Simulation summary

scalar-relativistic CCSD(T) predicts that the Mg–Ta pair (neutral atoms, isolated) (lowest electronic state found, classical scattering by the repulsive part of the potential, by centre-of-mass energy) (remark: not checked against measurements; less sure, as one determinant describes the pair poorly) has a transport cross section at 100 eV of 3.83 Å², a transport cross section at 300 eV of 2.23 Å², a transport cross section at 1000 eV of 1.13 Å² and a transport cross section at 3000 eV of 0.572 Å².
scalar-relativistic CCSD(T) predicts that the S–Xe pair (neutral atoms, isolated) (lowest electronic state found, classical scattering by the repulsive part of the potential, by centre-of-mass energy) (remark: not checked against measurements) has a transport cross section at 100 eV of 4.76 Å², a transport cross section at 300 eV of 2.81 Å² and a transport cross section at 1000 eV of 1.38 Å².